| crystal | case | functional | remark | reaction energy (from the separated reactants to the adsorbed products) [eV] |
|---|---|---|---|---|
| clean Cu(111) surface | reaction Hf(NMe2)4 → C8H23HfN4* + H* (by C-H scission; Hf(NMe2)4 = tetrakis(dimethylamido)hafnium) at a full inhibitor layer of pyridine (bound by pyridine → C5H4N* + ½ H2; 4.7 per nm²), less one molecule per cell,, surface cell area 1.48 nm² | rev-vdW-DF2//r2SCAN+rVV10 | not checked against measurements; a product has no bond to the surface, and might desorb | 0.55 |